Computed values

When gaseous CrO2Et2 (name: diethyldioxochromium) is calculated with B2GP-PLYP-D3(BJ)//ωB97X-D3(BJ) (remark: not checked against measurements), the vertical electron affinity is 1.05 eV.

When gaseous Ni(CO)(PF3) (name: carbonyl(trifluorophosphine)nickel) is calculated with CCSD(T)//ωB97X-D3(BJ) (remark: not checked against measurements), the vertical electron affinity is 0.52 eV.

When gaseous VEtCl3 (name: trichloro(ethyl)vanadium) is calculated with CCSD(T)//ωB97X-D3(BJ) (remark: not checked against measurements), the vertical electron affinity is 2.69 eV and the adiabatic electron affinity is 3.14 eV.

When gaseous W(CO)5(NMe3) (name: pentacarbonyl(trimethylamine)tungsten) is calculated with ωB97M-V//ωB97X-D3(BJ) (remark: not checked against measurements), the vertical electron affinity is 0.23 eV, the adiabatic electron affinity is 0.66 eV and the anion vertical detachment energy is 1.08 eV.

We ran B2GP-PLYP-D3(BJ)//ωB97X-D3(BJ) on gaseous PtS2 (name: platinum disulfide) (remark: not checked against measurements; this method's vertical and adiabatic electronic energies are in an impossible order, so at least one is poor) and found that its vertical electron affinity is 3.36 eV and its adiabatic electron affinity is 3.01 eV.

When gaseous CoCp(PF3) (name: (cyclopentadienyl)(trifluorophosphine)cobalt) is calculated with ωB97M-V//ωB97X-D3(BJ) (remark: not checked against measurements; spin-contaminated), the vertical electron affinity is 0.45 eV.